Calculated properties

amorphous silicon oxycarbide with 9% C and no H (modelled as Si42C10O64), one Xe atom, at one cell's bottleneck, in a ring of 12 Si, 1 C and 11 O atoms, centred 2.75 Å from the nearest atom of the undisturbed glass, closest contact Xe to O 2.95 Å by transition-state theory on r²SCAN+rVV10 (remark: not checked against measurements; the glass is a bond-switching model; the top is approximate, as no saddle converged; uncertain by an order of magnitude or more; a real film may be far more permeable) -> log10(P in mol/m/s/Pa) for the given cell, dilute-gas regime, 200 °C -17.9, log10(P in mol/m/s/Pa) for the given cell, dilute-gas regime, 400 °C -16.8, log10(P in mol/m/s/Pa) for the given cell, dilute-gas regime, 900 °C -15.6
hydrogenated a-SiC containing 42 atom % H (Si<sub>40</sub>C<sub>44</sub>H<sub>60</sub> supercell), one HF molecule, at one cell's bottleneck, centred 1.13 Å from the nearest atom of the undisturbed glass, closest contact H to H 1.68 Å by transition-state theory on r²SCAN+rVV10 (remark: not checked against measurements; the glass is a bond-switching model; uncertain by an order of magnitude or more; a real film may be far more permeable) -> log10(P in mol/m/s/Pa) for the given cell, dilute-gas regime, 200 °C -22.5, log10(P in mol/m/s/Pa) for the given cell, dilute-gas regime, 400 °C -20.2
amorphous carbon-doped silicon oxide (SiCOH) with a methyl/Si molar ratio of unity (represented by Si<sub>22</sub>C<sub>22</sub>O<sub>33</sub>H<sub>66</sub>), one H2 molecule, at one cell's bottleneck, centred 1.28 Å from the nearest atom of the undisturbed glass, closest contact H to H 2.20 Å by transition-state theory on r²SCAN+rVV10 (remark: not checked against measurements; the glass is a bond-switching model; uncertain by an order of magnitude or more; a real film may be far more permeable) -> log10(P in mol/m/s/Pa) for the given cell, dilute-gas regime, 25 °C -16.5, log10(P in mol/m/s/Pa) for the given cell, dilute-gas regime, 200 °C -15.0, log10(P in mol/m/s/Pa) for the given cell, dilute-gas regime, 400 °C -14.2
amorphous hydrogenated carbon (a-C:H) containing 36 at.% hydrogen (C<sub>96</sub>H<sub>54</sub> model), one CO molecule, at one cell's bottleneck, centred 1.75 Å from the nearest atom of the undisturbed glass, closest contact O to H 1.78 Å by transition-state theory on r²SCAN+rVV10 (remark: not checked against measurements; the glass is a bond-switching model; for the intact gas, which may also react with the glass; uncertain by an order of magnitude or more; a real film may be far more permeable) -> log10(P in mol/m/s/Pa) for the given cell, dilute-gas regime, 25 °C -49.2, log10(P in mol/m/s/Pa) for the given cell, dilute-gas regime, 200 °C -37.0, log10(P in mol/m/s/Pa) for the given cell, dilute-gas regime, 400 °C -30.7
amorphous-phase Al<sub>2</sub>SiO<sub>5</sub>, one triplet O2 molecule, at one cell's bottleneck, in a ring of 3 Al, 4 Si and 7 O atoms, centred 1.56 Å from the nearest atom of the undisturbed glass, closest contact O to O 2.28 Å by transition-state theory on r²SCAN+rVV10 (remark: not checked against measurements; a learned potential made the glass; bonds of the glass change; the search can miss sites where the gas takes an electron or reacts; uncertain by an order of magnitude or more; a real film may be far more permeable) -> log10(P in mol/m/s/Pa) for the given cell, dilute-gas regime, 25 °C -58.2, log10(P in mol/m/s/Pa) for the given cell, dilute-gas regime, 200 °C -42.4, log10(P in mol/m/s/Pa) for the given cell, dilute-gas regime, 400 °C -34.4, log10(P in mol/m/s/Pa) for the given cell, dilute-gas regime, 900 °C -26.2
amorphous-phase SiO<sub>2</sub>, one NH3 molecule by transition-state theory on r²SCAN+rVV10 (remark: not checked against measurements; a learned potential made the glass; uncertain by an order of magnitude or more; a real film may be far more permeable; in some cells a lower path may be missing) -> dilute-gas permeability at 200 °C (log10 of the value in mol/(m s Pa), median of 5 cells) -18.4, dilute-gas permeability at 400 °C (log10 of the value in mol/(m s Pa), median of 5 cells) -17.5, dilute-gas permeability at 900 °C (log10 of the value in mol/(m s Pa), median of 5 cells) -16.5
B/P co-doped amorphous silica (3 B and 2 P per 14 Si, Si<sub>28</sub>B<sub>6</sub>P<sub>4</sub>O<sub>75</sub> supercell), one Ne atom, at one cell's bottleneck, in a ring of 5 Si, 1 B, 1 P and 7 O atoms, centred 2.04 Å from the nearest atom of the undisturbed glass, closest contact Ne to O 2.45 Å by transition-state theory on r²SCAN+rVV10 (remark: not checked against measurements; the glass is a bond-switching model; the top is approximate, as no saddle converged; uncertain by an order of magnitude or more; a real film may be far more permeable) -> log10(P in mol/m/s/Pa) for the given cell, dilute-gas regime, 25 °C -17.4, log10(P in mol/m/s/Pa) for the given cell, dilute-gas regime, 200 °C -15.9, log10(P in mol/m/s/Pa) for the given cell, dilute-gas regime, 400 °C -15.2, log10(P in mol/m/s/Pa) for the given cell, dilute-gas regime, 900 °C -14.3
a-SiN:H with 20 at.% H (Si<sub>44</sub>N<sub>62</sub>H<sub>26</sub> model), one Kr atom by transition-state theory on rev-vdW-DF2 on r²SCAN+rVV10 geometries (remark: not checked against measurements; the glass is a bond-switching model; uncertain by an order of magnitude or more; a real film may be far more permeable) -> dilute-gas permeability at 25 °C (log10 of the value in mol/(m s Pa), median of 5 cells) -83.6, dilute-gas permeability at 200 °C (log10 of the value in mol/(m s Pa), median of 5 cells) -58.1, dilute-gas permeability at 400 °C (log10 of the value in mol/(m s Pa), median of 5 cells) -45.2
OSG network (SiCOH) of composition Si<sub>27</sub>C<sub>18</sub>O<sub>45</sub>H<sub>54</sub> with 1.5 silicon atoms per CH3 group, one NH3 molecule by transition-state theory on r²SCAN+rVV10 (remark: not checked against measurements; the glass is a bond-switching model; uncertain by an order of magnitude or more; a real film may be far more permeable; in some cells a lower path may be missing, or what the saddle joins is unconfirmed, or the barrier is only a lower bound for its path, or the top is approximate, as no saddle converged) -> dilute-gas permeability at 25 °C (log10 of the value in mol/(m s Pa), median of 5 cells) -15.2, dilute-gas permeability at 200 °C (log10 of the value in mol/(m s Pa), median of 5 cells) -15.1, dilute-gas permeability at 400 °C (log10 of the value in mol/(m s Pa), median of 5 cells) -15.0
SiOCN glass (H atomic fraction 11%, model stoichiometry Si<sub>40</sub>O<sub>40</sub>N<sub>18</sub>C<sub>10</sub>H<sub>14</sub>), one NH3 molecule, at one cell's bottleneck, in a ring of 10 Si, 3 N and 7 O atoms, centred 2.12 Å from the nearest atom of the undisturbed glass, closest contact H to H 1.96 Å by transition-state theory on r²SCAN+rVV10 (remark: not checked against measurements; the glass is a bond-switching model; uncertain by an order of magnitude or more; a real film may be far more permeable) -> log10(P in mol/m/s/Pa) for the given cell, dilute-gas regime, 200 °C -13.5, log10(P in mol/m/s/Pa) for the given cell, dilute-gas regime, 400 °C -14.0
organosilicate glass (SiCOH) with 25% of its bridges as Si-CH<sub>2</sub>-Si (Si<sub>32</sub>C<sub>16</sub>O<sub>48</sub>H<sub>32</sub> model), one NH3 molecule by transition-state theory on rev-vdW-DF2 on r²SCAN+rVV10 geometries (remark: not checked against measurements; the glass is a bond-switching model; uncertain by an order of magnitude or more; a real film may be far more permeable; in some cells a lower path may be missing, or the top is approximate, as no saddle converged, or what the saddle joins is unconfirmed) -> dilute-gas permeability at 200 °C (log10 of the value in mol/(m s Pa), median of 5 cells) -20.6, dilute-gas permeability at 400 °C (log10 of the value in mol/(m s Pa), median of 5 cells) -18.8
phosphosilicate glass (PSG) with P:Si = 1:8 (Si<sub>32</sub>P<sub>4</sub>O<sub>74</sub> model), one Cl2 molecule by transition-state theory on rev-vdW-DF2 on r²SCAN+rVV10 geometries (remark: not checked against measurements; the glass is a bond-switching model; uncertain by an order of magnitude or more; a real film may be far more permeable; in some cells what the saddle joins is unconfirmed, or the top is approximate, as no saddle converged, or the gas only turns or shifts at the saddle) -> dilute-gas permeability at 25 °C (log10 of the value in mol/(m s Pa), median of 5 cells) -40.6, dilute-gas permeability at 200 °C (log10 of the value in mol/(m s Pa), median of 5 cells) -31.5, dilute-gas permeability at 400 °C (log10 of the value in mol/(m s Pa), median of 5 cells) -26.8, dilute-gas permeability at 900 °C (log10 of the value in mol/(m s Pa), median of 5 cells) -22.0